CdBi2 in I4/mmm; r2SCAN+rVV10; bare plasma frequency ωpl: 6.95 eV; vF,rms: 11.1 ×10⁵ m/s; λ × ρ0: 11.9 ×10⁻¹⁶ Ω m²; lowest free-carrier plasma energy: 6.11 eV; ωp,max: 7.34 eV; ρλ along the most favorable axis: 10.8 ×10⁻¹⁶ Ω m²